Simulation summary

bulk Si (Fd-3m) containing Bi_Si defects at a site fraction of 1.56% (7.7×10²⁰ cm⁻³), periodic array of neutral dopants, at the undoped r2SCAN lattice, no spin-orbit coupling
functional: TASK on r2SCAN geometries
remark: not checked against measurements
EF − EC: 0.226 eV

SiGe (F-43m) at a substitutional Sb doping level of 7.3×10²⁰ cm⁻³ (Ge-site dopant fraction x = 3.12%), ordered alloy, periodic array of neutral dopants, at the undoped r2SCAN lattice, no spin-orbit coupling
functional: r2SCAN
remark: not checked against measurements
Fermi level relative to the conduction band minimum of the undoped host at the same electron concentration with a jellium background: 0.234 eV